Computed values

harmonic transition-state theory on rev-vdW-DF2 run on ring opening of adsorbed cyclo[CCCH(O)CHCHCH] to CHCHCHCCCHO* on Ir(211) (remark: this method missed its lab check on barriers) finished: log10 k_f(200 °C) in s⁻¹ = 5.1, log10 k_f(300 °C) in s⁻¹ = 6.5, log10 k_f(400 °C) in s⁻¹ = 7.6, lg(k_rev/s⁻¹) at 300 °C = 3.0
B2GP-PLYP-D3(BJ)//ωB97X-D3(BJ) run on the gas-phase dissociative ionization e⁻ + α-terpinene → C9H13 (SMILES C[CH]C1=CC=C(C)CC1) + CH3⁺ + 2 e⁻, parent molecule: 1-isopropyl-4-methyl-1,3-cyclohexadiene (remark: this method's mean absolute error is over its lab check's limit; spin-contaminated) finished: thermochemical threshold at 0 K = 12.60 eV
HSE06 on r2SCAN geometries run on In-Ga-Zn oxide (amorphous, 1:1:2 metal atomic ratio), 18 In atoms, quenched, defect-free, sample ID 2 (remark: such values missed their lab check, which had only other elements; a learned potential made the glass) finished: avg. ¹¹⁵In QCC magnitude (C_Q, all sites) = 233 MHz, mean absolute ¹¹⁵In quadrupolar coupling constant C_Q over the 11 sites coordinated by 5 O atoms = 225 MHz, mean absolute ¹¹⁵In quadrupolar coupling constant C_Q over the 7 sites coordinated by 6 O atoms = 245 MHz
transition-state theory on r2SCAN+rVV10 run on amorphous TiO2 with 4.1 OH per nm², reaction MoCl5 → MoCl4* + Cl* at a full inhibitor layer of acetylacetone (enol) (bound by Hacac + OH* → C5H7O2* + H2O; 2.0 per nm²), 1.46 nm² cell, gas at 10 Pa (remark: not checked against measurements; from a constrained structure, not a true saddle; in the adsorbed product the ligand only bridges to the surface; one patch of a glass that a learned potential made; the product can fall back, so it assumes a further step that takes 1 s; the top may be a constrained point on the way into the layer; with estimated vibrations) finished: common logarithm of the net per-site reaction rate in s⁻¹ at 250 °C, competition from other reactions ignored = -2.8, common logarithm of the net per-site reaction rate in s⁻¹ at 400 °C, competition from other reactions ignored = -5.3, common logarithm of the net per-site reaction rate in s⁻¹ at 550 °C, competition from other reactions ignored = -6.9
B2GP-PLYP-D3(BJ)//ωB97X-D3(BJ) run on gas-phase dissociative ionization e⁻ + Rh(acac)(CO) → Rh(CO) + acac⁺ (rearranged) + 2 e⁻, acac: acetylacetonato (remark: not checked against measurements) finished: thermochemical threshold at 0 K = 11.81 eV
ωB97X-D3(BJ) run on gaseous Ta(CH3)3Cl2 finished: molecular dipole moment = 0.05 D
r2SCAN+rVV10 on rescaled rev-vdW-DF2 geometries run on Si-terminated TaSi2(10-12) slab with F substituted at one Si site 1.9 Å below the surface, F moves off-site on relaxation (remark: the same calculation in rev-vdW-DF2 missed its lab check on pure metals) finished: energy to replace one silicon atom with fluorine, referred to gaseous HF less half a molecule of H2 and to solid silicon = 1.54 eV, segregation energy ΔE_seg referenced to a like site 4.2 Å beneath the surface (negative values favour this site) = -1.48 eV
r2SCAN+rVV10 run on amorphous SiO2 with 4.1 OH per nm², reaction O-H* + MoO2Cl2 → O-MoO2Cl* + HCl at a full inhibitor layer of butylphosphonic acid (bound by BuPO3H2 + OH* → PC4H10O3* + H2O; 3.4 per nm²), less one molecule per cell,, 1.45 nm² cell (remark: not checked against measurements; one patch of a glass that a learned potential made; the separated products may be too high; the slab has a lower form) finished: ΔE, separated reactants → separated products = -0.21 eV
DFT-r2SCAN run on SiC in P63mc, interstitial H at the C core of the Frank partial of vacancy type, polytype 4H, Burgers vector b = 1/4[0001], line sense ⟨11-20⟩, fault lying in (0001), best core structure located, defects 12.3 Å apart along the core (remark: this method missed its lab check in Si) finished: segregation energy from the bulk (charge state +1) to the dislocation core (charge state 0), Fermi level at mid-gap, sign chosen so that positive means attraction = 2.39 eV, defect–dislocation binding energy for q = +1, positive for attraction = 2.26 eV, defect–dislocation binding energy for q = 0, positive for attraction = 2.98 eV
PBE0-D3(BJ)//ωB97X-D3(BJ) run on the gas-phase ligand exchange SiH2I2 + AlCl3 → SiHClI2 + AlHCl2 (remark: not checked against measurements) finished: ΔH_rxn at 298 K = 56.0 kJ/mol
r2SCAN+rVV10 run on bare Ge(100), with buckled dimers (p(2×2)), reaction PH3 → PH2* + H*, 1.28 nm² cell (remark: not checked against measurements) finished: reaction energy with the products still adsorbed, referenced to the separated reactants = -1.37 eV
r2SCAN ΔSCF on r2SCAN+rVV10 geometries run on clean a-InGaZnO4 slab, Si atom (bonded to 3 C and Cl) of intact adsorbed SiMe3Cl, θ = 0.86 nm⁻² (remark: its lab check passed, but had no case like this; one small patch, and a learned potential made the glass; at best metastable, as a reacted form is lower) finished: Si 2p3/2 BE (vs. E_vac of the adsorbate-free surface, one-point calibration to experiment) = 107.48 eV
RPBE//r2SCAN+rVV10 run on (010) surface of fluorinated β-Ga2O3, 11.6 F atoms/nm², reaction Ga* + THF(g) → Ga(THF)* at a top Ga atom (originally bonded to 3 F and 2 O), 1.37 nm² surface cell (remark: not checked against measurements; the surface is metastable, as it has a lower form) finished: reaction energy of the ligand uptake step = -0.65 eV
DFT-PBEsol run on polar orthorhombic (Pca21) ZrO2 with Y on 6.25% of the cation sites and compensating vacancies on 1.56% of the O sites, (111) film at +2% biaxial strain, one quasi-random Zr30Y2O63 cell, single domain, axis 1 the long one and 3 along the polarization as counted from fluorite (remark: not checked against measurements) finished: substrate-clamped piezoelectric constant d33,f in the out-of-plane direction = 1.57 pm/V
r2SCAN+rVV10//rev-vdW-DF2 run on SiClOC(CH3)(CHC(CH3)(O)) adsorbed on Si-terminated IrSi(011) (axes b < a < c) (remark: the same calculation in rev-vdW-DF2 missed its lab check) finished: formation energy, gas references CH4, H2O, SiH4, HCl and H2 = 0.99 eV
RPBE run on atomic H adsorbed on bare CoSi2(111), ending in a Si-Co-Si trilayer, θ = 0.91 nm⁻² finished: shortest adsorbate–surface H–Co distance = 1.62 angstrom